First-principles data

orthorhombic CuRb3I2 (space group Immm, No. 71), +1.5% (001) biaxial strain by DFT (LDA) → lowest optical phonon at the zone centre (negative if imaginary) 33.70 cm⁻¹
SrCdZn (space group P4/nmm) by PET-OMat-S (machine-learned potential) (remark: doubtful: it relaxed to a cell whose proportions differ from the given one's by over 8%) → shear modulus (Hill average) 13.45 GPa, Young's modulus (Hill average) 35.23 GPa, elastic constant C11 41.08 GPa, elastic constant C12 28.40 GPa, elastic constant C13 22.33 GPa, elastic constant C33 49.79 GPa
La2Pd2SiAs (space group P-6m2), at 2 GPa by PET-OMat-S (machine-learned potential) → lowest optical phonon at the zone centre (negative if imaginary) -36.30 cm⁻¹
trigonal Ni3Ti2ZrSi3 (space group P3m1, No. 156), +3% (0001) biaxial strain by hybrid DFT (HSE06) → calculated smallest direct gap 1.410 eV
Zr4CdGa (space group I422) by DFT (PBEsol) → density of states within about 0.4 eV of the Fermi level 1.102 states/eV per atom, highest zone-centre vibration of the computed cell 262.4 cm⁻¹
HgZn3Se2Te2 (space group P3m1) by Stillinger-Weber (force field) → shear modulus (Hill average) 22.99 GPa, Young's modulus (Hill average) 61.50 GPa, elastic constant C11 101.4 GPa, elastic constant C12 51.65 GPa, elastic constant C13 43.06 GPa, elastic constant C33 90.82 GPa
Cu2AlBSe4 (space group I-4) by DFT (r2SCAN) → lattice constant a 5.424 Å, lattice constant c 10.44 Å, density 5.197 g/cm³, mean distance to the nearest neighbour 2.208 Å
tetragonal HfBa4Ge3O12 (space group P4/mmm, No. 123) by DFT (r2SCAN) → bulk modulus 170 GPa
NaLi5Br2I4 (space group Cmmm) by DFT (PBEsol) → bulk modulus 22 GPa
SbAlPAs (space group R3m) by hybrid DFT (HSE06) → volume 27 Å³ per atom
MgCdO2 (space group R3m), at 8 GPa by DFT (LDA) → calculated smallest direct gap 0.787 eV
Ni4InSn7 (space group Amm2) by DFT (PBEsol) (remark: doubtful) → energy of mixing from NiIn2 and NiSn2 in the I4/mcm structure -9.960 meV/atom
RbLuTe2 (space group R-3m), on the lattice of CsLuTe2 by HSE12s → calculated band gap 2.1 eV
Mo3RuCN3 (space group Pm) by SevenNet-0 (machine-learned potential) (remark: doubtful: the cell is unstable against strain in DFT) → shear modulus (Hill average) 57.94 GPa, Young's modulus (Hill average) 161.3 GPa, Poisson's ratio (Hill average) 0.392, longitudinal speed of sound in a polycrystal 6.068 km/s, transverse speed of sound in a polycrystal 2.559 km/s, elastic Debye temperature 394.8 K
K2AuBr3Cl (space group Amm2) by PET-MAD-S 1.6 (machine-learned potential) → volume 33 Å³ per atom
Mg2CdZnS4 (space group I-42m) by DFT (r2SCAN) → lowest optical phonon at the zone centre (negative if imaginary) 80.13 cm⁻¹, mean lattice thermal conductivity at 300 K 9.917 W/(m K), lattice thermal conductivity across the c axis at 300 K 10.91 W/(m K), mean lattice thermal conductivity at 300 K with a single isotope of each element 10.23 W/(m K)
TiPt2In (space group Fm-3m) by hybrid DFT (HSE06) → density of states within about 0.2 eV of the Fermi level 0.574 states/eV per atom, mean Fermi velocity 5.877 10⁵ m/s
rhombohedral In6NP4As (space group R3, No. 146) by DFT (r2SCAN) → lowest optical phonon at the zone centre (negative if imaginary) 54.35 cm⁻¹
B3PAsSb (space group P3m1), at 2 GPa by hybrid DFT (HSE06) → calculated smallest direct gap 2.394 eV
trigonal NbTiZrN3 (space group P3m1, No. 156) by HSE12s → volume 10 Å³ per atom
tetragonal ZnBeGeSiAs4 (space group I-4, No. 82) by rSCAN (remark: doubtful: it includes the strain energy of another functional's geometry) → energy of formation -0.3 eV per atom
cubic PdRuHf2 (space group Fm-3m, No. 225) by RPA@r²SCAN → energy of formation -0.7 eV per atom
tetragonal SnInAu (space group P4_2/mmc, No. 131) by DFT (LDA) → density of states within about 0.2 eV of the Fermi level 0.331 states/eV per atom
CaCo2SiSb (space group I4mm), +1.2% biaxial strain in the (001) plane by MACE-MPA-0 (machine-learned potential) → energy relative to the unstrained cell 1.997 meV/atom, mean in-plane stress, positive in tension 1.548 GPa
tetragonal RbKCs2S2 (space group P-4m2, No. 115) by AM05 → calculated band gap 2.0 eV
monoclinic AlCdCuSe3 (space group Cm, No. 8) by DFT (r2SCAN) → density 5.112 g/cm³, mean distance to the nearest neighbour 2.429 Å, lattice constant a 13.47 Å, lattice constant b 4.041 Å, lattice constant c 5.813 Å, β of the conventional cell 115.4 °
rhombohedral TaCs3SeTe3 (space group R3m, No. 160) by PET-OMat-S (machine-learned potential) (remark: without LO-TO splitting) → top optical phonon 274 cm⁻¹
trigonal V5Ti (space group P-3m1, No. 164) by AM05 → calculated band gap 0.0 eV
Ru2Si (space group P-62m) by revTPSS (remark: doubtful: it includes the strain energy of another functional's geometry) → energy of formation -0.4 eV per atom
tetragonal IrRuBaAs2 (space group I-4m2, No. 119) by DFT (PBEsol) → calculated band gap 0.0 eV
rhombohedral Mg3Cd2SSe4 (space group R3m, No. 160) by DFT (r2SCAN) (remark: without LO-TO splitting) → top optical phonon 368 cm⁻¹
trigonal In3TeSeS (space group P3m1, No. 156) by rev-vdW-DF2 (remark: doubtful) → density of states within about 0.2 eV of the Fermi level 0.423 states/eV per atom